| compound | case | method | remark | Bader charge on O in the ground state [e] |
|---|---|---|---|---|
| OH-terminated α-cristobalite SiO2(101) bearing 4.9 single Si–OH groups per square nanometer | O atom (in Cl3MoO; bonded to Mo) of the adsorbed product of the step O-H* + MoOCl4 → O-MoOCl3* + HCl, coverage 0.61 per nm² | r2SCAN on r2SCAN+rVV10 geometries | the product may have lower forms | -0.65 |